Computed values

We ran r²SCAN (our DFT code, on VASP's structure) on interstitial P in the amorphous film of an a-Ti0.50(Si,Ge)0.50/Si0.5Ge0.5 contact (site 1, 1 Ti, 2 Ge and 4 Si neighbors, sample 14) and found that its segregation energy relative to the bulk is 1.01 eV and its shift in the Schottky barrier for electrons is 0.02 eV.
We ran r²SCAN (our DFT code, on VASP's structure) on the boron dopant replacing silicon at site 1 of atomic plane 3 (coordinated by 4 Si) at the interface between silicon and amorphous Ti0.50Si0.50, sample 5 and found that its segregation energy relative to the bulk is -1.03 eV and its shift in the Schottky barrier for electrons is 0.369 eV.
We ran HSE06 (VASP, unrelaxed, k points: 2) on As for Si in the film (site 11, with 5 Ti and 2 Si as neighbours) at a contact of amorphous Ti0.50Si0.50 on Si, sample 6 and found that its segregation energy relative to the bulk is -0.21 eV and its shift in the Schottky barrier for electrons is -0.002 eV.